Formula; Symmetry; System; Functional; Mean electron effective mass [m_e]
ordered RbCl0.6Br0.4; Immm; +1% biaxial strain in the (001) plane; GGA-PBE; 0.40